{"compound": "monoclinic silver phosphide (AgP₂)", "space_group": "No. 14", "system": "temperature: 600, bands: hse06, doping: 21", "method": "Boltzmann transport with scattering in proportion to the density of states (r2SCAN's bands fitted to HSE06's, with spin-orbit coupling)", "Seebeck coefficient α with DOS-proportional scattering at an n-type doping level of 10²¹ cm⁻³ and 600 K [μV K⁻¹]": 7, "Seebeck coefficient at 600 K and a hole concentration of 10²¹ cm⁻³ with a scattering rate proportional to the density of states [μV K⁻¹]": 6}
{"compound": "tetragonal intermetallic NiCu₄Zn₄", "space_group": "No. 139", "method": "DFT-r2SCAN", "computed energy gap [eV]": 0.00}
{"compound": "monoclinic rubidium manganese oxide (RbMn₄O₈)", "space_group": "No. 8", "method": "DFT-HSE06", "computed energy gap [eV]": 2.04}
{"compound": "Be2TeSe", "space_group": "I-42d", "system": "temperature: 300", "method": "Boltzmann equation in r2SCAN", "lattice thermal conductivity (κxx + κyy + κzz)/3 at room temperature in r2SCAN [W/m-K]": 42.4, "worst-direction phonon thermal conductivity kph at room temperature (Boltzmann transport, r2SCAN) [W/m-K]": 41.80, "κL anisotropy (max/min) at room temperature from the r²SCAN phonon BTE": 1.04, "average phonon broadening relative to mode frequency at room temperature from the BTE with the r2SCAN functional [%]": 0.30, "Wigner coherence term as a fraction of the total lattice thermal conductivity at room temperature (r2SCAN, Boltzmann transport) [%]": 0.00}
{"compound": "trigonal copper beryllium aluminum oxide (CuBe₃AlO₅)", "space_group": "No. 156", "method": "DFT-r2SCAN", "largest principal value of the r2SCAN BTE lattice thermal conductivity tensor at room temperature [W/m-K]": 115.66}
{"compound": "triclinic mercury iron oxide (Hg₃FeO₆)", "space_group": "No. 2", "method": "DFT-HSE06", "computed energy gap [eV]": 2.13}
{"compound": "Lu4ZrGe2O12", "space_group": "C2/m", "system": "temperature: 300", "method": "DFT-r2SCAN", "largest principal value of the r2SCAN BTE lattice thermal conductivity tensor at room temperature [W/m-K]": 12.45, "κL (avg., isotopically pure, 300 K, r2SCAN-BTE) [W/m-K]": 11.52, "fractional four-phonon contribution to the inverse lifetime of heat-carrying phonons at room temperature from Boltzmann transport theory at the r2SCAN level [%]": 2.9, "r2SCAN BTE mean free path Λ50 at 50% thermal conductivity accumulation at room temperature [nm]": 94.8, "r2SCAN phonon thermal conductivity in the a direction at room temperature from Boltzmann transport theory [W/m-K]": 11.27, "lattice contribution to the thermal conductivity along b at room temperature (Boltzmann transport, r2SCAN meta-GGA) [W/m-K]": 12.45}
{"compound": "rhombohedral scandium niobium carbide (ScNbC₂)", "space_group": "No. 166", "method": "DFT-PBEsol", "mass density [g/cc]": 5.86, "DOS at the Fermi level [per eV per atom]": 0.15}
{"compound": "cubic intermetallic Cu₅Sn", "space_group": "No. 216", "method": "DFT-r2SCAN", "r2SCAN full-QHA average linear CTE at room temperature [×10⁻⁶ K⁻¹]": 28.8, "absolute ratio of negative- to positive-Grüneisen mode contributions to thermal expansion at room temperature, calculated with r²SCAN [%]": 0.00}
{"compound": "tetragonal intermetallic Sc₂Ti₂ReIn (1 1 0) surface", "space_group": "No. 123", "method": "DFT-PBEsol", "surface energy per unit area [J/m²]": 1.56}
{"compound": "monoclinic magnesium vanadium oxide (MgV₂O₆)", "space_group": "No. 15", "method": "r2SCAN+U", "G-modulus [GPa]": 5.4, "E [GPa]": 13.2}
{"compound": "trigonal SiC", "space_group": "No. 164", "system": "temperature: 900, bands: hse06, carriers: holes, doping: 19", "method": "AMSET without the carriers' screening of phonons (r2SCAN's bands fitted to HSE06's, with spin-orbit coupling)", "μh (AMSET, 900 K) [cm²/(V s)]": 17, "μh (AMSET, 900 K, second-best axis) [cm²/(V s)]": 26, "ratio of POP to total scattering rate for holes in the pristine crystal at T = 900 K [%]": 82, "1/τ_POP (holes, pure crystal, 900 K) [per ps]": 76.5, "hole drift mobility μ computed using AMSET at a carrier density of 10¹⁹ cm⁻³ and 900 K [cm²/(V s)]": 12, "electrical conductivity σ computed with AMSET for 10¹⁹ cm⁻³ hole doping at 900 K [S/cm]": 20}